hydroxyl-terminated wurtzite ZnO(0001) with bridging OH at a surface density of 5.6 nm⁻², surface Zn atom (bonded to 4 O; 1.3 Å below the adsorbate-free surface's top heavy atom) beside intact adsorbed trisilylamine, adsorbate coverage of 0.92 per nm² by r²SCAN ΔSCF on r²SCAN+rVV10 geometries (remark: its lab check passed, but had no case like this; the slab has an unscreened polarization field; the slab's own field lowers the top's lines by roughly 0.2 eV against the substrate's; at best metastable, as a reacted form is lower; a bond of the surface opens) -> E_B(Zn 2p3/2) − E_B(substrate Zn 2p3/2) 0.25 eV, initial-state contribution to the Zn 2p3/2 core-level shift relative to the substrate peak 0.06 eV